First-principles data

According to binary-encounter-Bethe (BEB) theory on Hartree-Fock orbitals with an ωB97M-V threshold, gaseous SiCl3(OtBu) (name: (tert-butoxy)trichlorosilane) (remark: this method missed its lab check) has a total electron ionization (EI) cross-section maximum of 22.3 Å².
At the r2SCAN meta-GGA level, the 19 O atoms (those within 4 Å of the defect) at an O vacancy with one H 3.2 Å away (charge -1; as H on metal; the missing O was bonded to 3 Ga; the metals nearest to the vacant site are Ga at 1.6 Å, In at 1.8 Å, Ga at 2.1 Å, Ga at 3.1 Å and Ga at 3.4 Å) in amorphous In-Ga oxide (In:Ga = 1:5) (remark: not checked against measurements; a learned potential made the glass; metals trap two of the electrons, and in HSE06 such forms are almost never as stable as charge +1; without the cell's charged background, about 0.2 eV higher per unit of positive charge) shows a mean O 1s ΔBE (initial state, same atoms, defective minus defect-free) of -0.12 eV.
According to DD-r2SCAN, N on O's site next to Sn on In's site in InGaZnO4 (P2/m) (with its cations ordered, on the In site with 6 O neighbours at a mean 2.19 Å and the O site with 3 In + 1 Zn neighbours at a mean 2.12 Å, net spin 2 μB at charge +2 and 1 μB at charge +1, in a metastable form at charge +1) (remark: one charge is never the lowest (negative U); the pair isn't bound at some charges) has a (+2/+1) charge transition level above the VBM of 0.99 eV and a (+2/+1) charge transition level below the CBM of 3.09 eV.
At the HSE06 hybrid DFT level, V_O near the amorphous-Al2O3/ZnO(11-20) interface (a-Al2O3 side, 5.3 Å from interface 1, site with 3 Al nearest neighbors) (remark: one site in one model; one charge is only metastable; includes a wider rearrangement of the stack; not converged with the cell's size; a lower structure may be missing; this method missed its lab check) shows a thermodynamic charge-state transition energy (+2/+1) from the valence band top of ZnO of 4.50 eV, an energy from the +2/+1 defect transition level up to the ZnO CBM of -1.97 eV, an E_t − E_v (+2/+1), a-Al2O3 of 4.57 eV, an energy from the +2/+1 transition level up to the amorphous Al2O3 CBM of 0.86 eV, a thermodynamic charge-state transition energy (+2/0) from the valence band top of ZnO of 3.58 eV and an energy from the +2/0 defect transition level up to the ZnO CBM of -1.06 eV.
At the CCSD(T)//ωB97X-D3(BJ) level, the gas-phase dissociative ionization e⁻ + Sc(OMe)3 → Sc(OMe)2⁺ + OCH3 + 2 e⁻ (remark: not checked against measurements) shows a thermochemical onset at 0 K of 10.77 eV.
According to HSE06-D3(BJ)//r2SCAN+rVV10 with a ωB97M-V cluster correction, the reaction Ta-N-H* + Ti(NMe2)4 → Ta-N-Ti(NMe2)3* + HNMe2 (next cycle's ligand exchange; following N-H* + TaCl5 → N-TaCl4* + HCl and then N-TaCl4* + NH3 → N-TaCl3(NH2)* + HCl and then N-TaCl3(NH2)* + NH3 → N-TaCl2(NH2)2* + HCl and then N-TaCl2(NH2)2* + NH3 → N-TaCl(NH2)3* + HCl and then N-TaCl(NH2)3* + NH3 → N-Ta(NH2)4* + HCl; the grafted Ta is bonded to one NH of the surface) on NH2/NH-terminated β-Si3N4(0001) (6.0 and 6.0 nm⁻², respectively) (1.50 nm² supercell) (remark: not checked against measurements) has a reactant E_ad (negative for exothermic adsorption) of -0.84 eV.
According to HSE06 hybrid DFT, aluminum-site iron in Al4Sb3As (P-43m, cubic) (alloy with an ordered atomic arrangement) (remark: spin-orbit coupling matters here, and is left out; less sure for a partly filled d or f shell; this method missed its lab check) has a (0/−1) charge transition level above the VBM of 0.37 eV and a (0/−1) charge transition level below the CBM of 1.05 eV.
According to LAK on r2SCAN geometries, InGaZnO4:Ti (R3m) at a doping concentration of 4.9×10²⁰ cm⁻³ (4% of Zn replaced) (layered Ga/Zn ordering, periodically repeated neutral impurities, r2SCAN lattice of the pure host crystal, spin-orbit coupling not included) (remark: not checked against measurements) has a mean energy of the third-lowest Ti d level in the conduction band (above the valence band edge) of 5.24 eV, a bottom of the third-lowest Ti d level in the conduction band (above the valence band edge) of 5.06 eV, a top of the third-lowest Ti d level in the conduction band (above the valence band edge) of 5.38 eV, a filling of the third-lowest Ti d level in the conduction band of 0.0 % and a share on Ti of the third-lowest Ti d level in the conduction band of 37 %.